DFT results

Q: What does phonons alone in PBEsol, at 300 K give for monoclinic La2AlSiH3 (Pm)?
A: The electron mean free path λ (300 K) is 17.7 nm.

Q: What does phonons alone in r²SCAN, at 300 K give for Zr6ZnBi2 (P-62m)?
A: The electron mean free path λ (300 K) is 6.8 nm.

Q: What does phonons alone in PBEsol, at 300 K give for orthorhombic CaMgAg4 (Cmmm)?
A: The electron mean free path λ (300 K) is 15.6 nm.

Task: estimate the phonons alone in r²SCAN, at 300 K result for cubic Pa3HfCo4Sn4 (P-43m).
Answer: electron mean free path λ (300 K) 3.6 nm

Q: What does phonons alone in PBEsol, at 300 K give for Nb2CS MAX phase (P63/mmc)?
A: The electron mean free path λ (300 K) is 4.8 nm.

Q: What does phonons alone in PBEsol, at 300 K give for hexagonal NiCuSn2 (P63/mmc)?
A: The electron mean free path λ (300 K) is 16.6 nm.

Q: What does phonons alone in PBEsol, at 300 K give for hexagonal BaCo2Ga9 (P6/mmm)?
A: The electron mean free path λ (300 K) is 15.9 nm.

Task: estimate the phonons alone in r²SCAN, at 300 K result for tetragonal Hf2Hg (I4/mmm).
Answer: electron mean free path λ (300 K) 3.4 nm

Q: What does phonons alone in PBEsol, at 300 K give for orthorhombic NbPdAu (Imm2)?
A: The electron mean free path λ (300 K) is 7.3 nm.

Q: What does phonons alone in PBEsol, at 300 K give for hexagonal Y2ZnSi3 (P-6m2)?
A: The electron mean free path λ (300 K) is 21.8 nm.

Q: What does phonons alone in PBEsol, at 300 K give for rhombohedral Ca4LaN3 (R-3m)?
A: The electron mean free path λ (300 K) is 22.8 nm.

Task: estimate the phonons alone in PBEsol, at 300 K result for ZrCuSiP (P4/nmm).
Answer: electron mean free path λ (300 K) 21.9 nm

Task: estimate the phonons alone in PBEsol, at 300 K result for rhombohedral CsCu2Si (R-3m).
Answer: electron mean free path λ (300 K) 6.3 nm

Task: estimate the phonons alone in r²SCAN, at 300 K result for Cu3Au-type PdCu3.
Answer: electron mean free path λ (300 K) 32.5 nm

Task: estimate the phonons alone in PBEsol, at 300 K result for tetragonal CaRh2Ge2 (I4/mmm).
Answer: electron mean free path λ (300 K) 13.8 nm

Q: What does phonons alone in PBEsol, at 300 K give for CaNi2Si2 (I4/mmm)?
A: The electron mean free path λ (300 K) is 8.2 nm.

Task: estimate the phonons alone in PBEsol, at 300 K result for Ta3Se2 (I4/mmm).
Answer: electron mean free path λ (300 K) 6.9 nm

Q: What does phonons alone in PBEsol, at 300 K give for tetragonal NaPd4InSi (P4/mmm)?
A: The electron mean free path λ (300 K) is 24.2 nm.

Q: What does phonons alone in PBEsol, at 300 K give for cubic Sc2H3 (Pn-3m)?
A: The electron mean free path λ (300 K) is 5.1 nm.

Q: What does phonons alone in PBEsol, at 300 K give for orthorhombic LaSn (Cmcm)?
A: The electron mean free path λ (300 K) is 5.1 nm.

Task: estimate the phonons alone in PBEsol, at 300 K result for D022 TiAl3.
Answer: electron mean free path λ (300 K) 15.4 nm

Q: What does phonons alone in PBEsol, at 300 K give for cubic YZr3N4 (Pm-3m)?
A: The electron mean free path λ (300 K) is 6.7 nm.

Task: estimate the phonons alone in PBEsol, at 300 K result for orthorhombic Ti3ZnB4 (Pmmm).
Answer: electron mean free path λ (300 K) 18.0 nm

Task: estimate the phonons alone in PBEsol, at 300 K result for CrB-type CaSi (Cmcm).
Answer: electron mean free path λ (300 K) 8.6 nm

Task: estimate the phonons alone in PBEsol, at 300 K result for tetragonal LuSiS (P4/nmm).
Answer: electron mean free path λ (300 K) 9.1 nm

Q: What does phonons alone in PBEsol, at 300 K give for rhombohedral Zr6N (R-3)?
A: The electron mean free path λ (300 K) is 3.4 nm.

Task: estimate the phonons alone in PBEsol, at 300 K result for tetragonal YCdPb (I4/mmm).
Answer: electron mean free path λ (300 K) 12.9 nm

Task: estimate the phonons alone in PBEsol, at 300 K result for D022 TaPt3 (I4/mmm).
Answer: electron mean free path λ (300 K) 12.3 nm

Task: estimate the phonons alone in PBEsol, at 300 K result for MoCoNi2 (I4/mmm).
Answer: electron mean free path λ (300 K) 4.6 nm

Task: estimate the phonons alone in PBEsol, at 300 K result for tetragonal CaMgBi2 (P4/nmm).
Answer: electron mean free path λ (300 K) 6.6 nm

Task: estimate the phonons alone in PBEsol, at 300 K result for hexagonal YPd3H (P63/mmc).
Answer: electron mean free path λ (300 K) 27.0 nm

Q: What does phonons alone in PBEsol, at 300 K give for tetragonal Cu7Sb (P4/mmm)?
A: The electron mean free path λ (300 K) is 15.8 nm.